First-principles data

formula  symmetry  system  theory  remark  computed maximum gap around the Fermi energy [eV]  computed gap between the highest occupied and lowest unoccupied levels [eV]  measured
Al5P4Sb  I-4  -  HSE06  -  2.046  2.046  -
LiFeW2O8  C2/c  neutral O vacancy (site 3 of 4), 48-atom cell  r2SCAN+rVV10  not the ground state  1.218  0.000  -
chalcopyrite magnesium silicon diphosphide  -  -  r2SCAN+rVV10  -  1.574  1.574  band gap = 2.03 eV (chalcopyrite)
SrAu2SiSe4  I222  -  HSE06  -  1.844  1.844  -